{"compound": "In2N4ScY", "space_group": "R3m, no. 160", "system": "-1% uniaxial strain along [0001]", "method": "DFT (PBEsol)", "mean transverse strain [%]": 0.218}
{"compound": "Y2O2Se (yttrium oxyselenide)", "space_group": "P-3m1, no. 164", "system": "-3% uniaxial strain along [11-20]", "method": "DFT (r2SCAN)", "mean transverse strain [%]": 0.870}
{"compound": "Sn2PtS3Se3", "space_group": "P3m1", "system": "+1.2% uniaxial strain along [0001]", "method": "r²SCAN+D3(BJ)", "mean transverse strain [%]": -0.103}
{"compound": "Ga8Se7Te", "space_group": "P3m1, no. 156", "system": "-0.75% uniaxial strain along [11-20]", "method": "r²SCAN+D3(BJ)", "mean transverse strain [%]": 0.169}
{"compound": "AlInN2", "space_group": "P3m1, no. 156", "system": "+1% uniaxial strain along [0001]", "method": "DFT (PBEsol)", "mean transverse strain [%]": -0.249}
{"compound": "InSnSb", "space_group": "P63mc", "system": "+1.2% uniaxial strain along [0001]", "method": "DFT (r2SCAN)", "mean transverse strain [%]": -0.362}
{"compound": "Br6ScSnTl", "space_group": "P312, no. 149", "system": "+1.5% uniaxial strain along [1-100]", "method": "DFT (r2SCAN)", "mean transverse strain [%]": -0.715}
{"compound": "In2PbSn", "space_group": "I-4m2, no. 119", "system": "+2% uniaxial strain along [010]", "method": "DFT (r2SCAN)", "mean transverse strain [%]": -0.849}
{"compound": "O6Pd2Zr", "space_group": "P-31m, no. 162", "system": "+1% uniaxial strain along [1-100]", "method": "DFT (r2SCAN)", "mean transverse strain [%]": -0.390}
{"compound": "Hf2S2Se4Sn", "space_group": "P3m1, no. 156", "system": "-1% uniaxial strain along [11-20]", "method": "r²SCAN+D3(BJ)", "mean transverse strain [%]": 0.209}
{"compound": "wurtzite CdSe", "space_group": "P63mc", "system": "+1% uniaxial strain along [1-100]", "method": "DFT (r2SCAN)", "mean transverse strain [%]": -0.360}
{"compound": "Na2P2Th", "space_group": "P-3m1, no. 164", "system": "+3% uniaxial strain along [0001]", "method": "DFT (r2SCAN)", "mean transverse strain [%]": -0.541}
{"compound": "CoMn3Ni4", "space_group": "P4/mmm", "system": "+2.4% uniaxial strain along [110]", "method": "DFT (PBEsol)", "remark": "not the ground state", "mean transverse strain [%]": -0.808}
{"compound": "Ge2SSe3Sn2", "space_group": "R3m, no. 160", "system": "+1.5% uniaxial strain along [11-20]", "method": "DFT (r2SCAN)", "mean transverse strain [%]": -0.716}
{"compound": "Na2O6SnTe", "space_group": "R3, no. 146", "system": "-1% uniaxial strain along [0001]", "method": "DFT (r2SCAN)", "mean transverse strain [%]": 0.095}
{"compound": "BeZnSe2", "space_group": "P-4m2", "system": "+2% uniaxial strain along [001]", "method": "DFT (r2SCAN)", "mean transverse strain [%]": -0.642}
{"compound": "Al3As2In4Sb5", "space_group": "R3m, no. 160", "system": "+2% uniaxial strain along [0001]", "method": "DFT (r2SCAN)", "mean transverse strain [%]": -0.431}
{"compound": "AgGeInSe4", "space_group": "I-4, no. 82", "system": "+1% uniaxial strain along [001]", "method": "hybrid DFT (HSE06)", "mean transverse strain [%]": -0.363}
{"compound": "Cs2PtF4Cl2", "space_group": "I4/mmm", "system": "-2% uniaxial strain along [001]", "method": "DFT (r2SCAN)", "mean transverse strain [%]": 0.275}
{"compound": "Hg3Te5Zn2", "space_group": "I-4m2, no. 119", "system": "-2.4% uniaxial strain along [001]", "method": "DFT (r2SCAN)", "mean transverse strain [%]": 0.954}
{"compound": "AgAlSe2", "space_group": "P3m1", "system": "-1.5% uniaxial strain along [1-100]", "method": "hybrid DFT (HSE06)", "mean transverse strain [%]": 0.404}
{"compound": "CaZnOS", "space_group": "P63mc", "system": "+1.5% uniaxial strain along [11-20]", "method": "DFT (r2SCAN)", "mean transverse strain [%]": -0.466}
{"compound": "zircon lutetium vanadate", "system": "+2% uniaxial strain along [110]", "method": "DFT (r2SCAN)", "mean transverse strain [%]": -0.789}
{"compound": "AlGaInN3", "space_group": "P3m1, no. 156", "system": "+2% uniaxial strain along [0001]", "method": "DFT (r2SCAN)", "mean transverse strain [%]": -0.393}